Compound, Space group, System, Functional, Result
Li2CaAsP, I4mm, -, DFT-r2SCAN, E_form -0.95 eV per atom
FeGa, Pm-3m, in the unit cell of AgGa, rev-vdW-DF2, magnetic moment per atom 1.26 Bohr magnetons per atom
MgSc3C, Cmmm, in the unit cell of MgSc3O, DFT-r2SCAN, average distance from each atom to its closest neighbor 2.407 Å; average C-site bond length (6 nearest neighbors) 2.243 Å
Ti2FePd9, P4/mmm, -, PBEsol+DMFT, largest paramagnetic-state d-shell local moment at long times 3.042 μ_B; largest equal-time local magnetic moment of any d shell 3.141 μ_B